[r²SCAN+U] Ba₂Mn₂F₁₁ (P3₂, trigonal): energy of formation = -3.30 eV/atom
[DFT-r2SCAN] Eu3Au2 (R-3): energy of formation = -0.75 eV/atom
[DFT-r2SCAN] Sc2InGa2 (P4/mbm): energy of formation = -0.64 eV/atom
[DFT-r2SCAN] SrAu₄Sn₆ (I4̄2m, tetragonal): energy of formation = -0.24 eV/atom